Computed values

monoclinic CsCrUO6(OH)·H2O (space group P2_1/c, no. 14) by r2SCAN => n-type DOS effective mass 12 mₑ, effective DOS N_c (T = 300 K) 1.1e+21 cm⁻³, energy difference between the first and second conduction bands 0.00 eV, effective mass (holes) 17 mₑ, hole density-of-states effective mass 11 mₑ, effective DOS N_v (T = 300 K) 9.7e+20 cm⁻³